Within DFT-LDA, Ru3Ge (P63/mmc) is found to have a V/N of 13 Å^3/atom.
Within DFT (r2SCAN), Ni6Ga2N (Fm-3m) is found to have a V/N of 11 Å^3/atom.
Within DFT (PBEsol), TiCo (Cmcm) is found to have a V/N of 13 Å^3/atom.
V₃Cr (Immm) was studied in DFT (r2SCAN), where its V/N equals 13 Å^3/atom.
Ta₄WCr (P4/mmm) was studied in DFT (PBEsol), where its V/N equals 16 Å^3/atom.
Hf₃SnS₈ (P2/m) was studied in r2SCAN+D3(BJ), where its V/N equals 23 Å^3/atom.
Ba₃Zn₂Sn₄ (C2/m) was studied in hybrid DFT (HSE06), where its V/N equals 33 Å^3/atom.
PdAu₂Sn₂Sb₂ (C2/m) was studied in DFT (r2SCAN), where its V/N equals 23 Å^3/atom.
CaLa2Ir (R-3m) was studied in DFT (r2SCAN), where its V/N equals 38 Å^3/atom.
Within DFT (r2SCAN), CsRb₂MgBr₅ (Immm) is found to have a V/N of 37 Å^3/atom.
Within PET-OMat-S (machine-learned potential), Ga₂Al₃N₅ (C2/m) is found to have a V/N of 9 Å^3/atom.
HfTiAu₂ (C2/m) was studied in hybrid DFT (HSE06), where its V/N equals 18 Å^3/atom.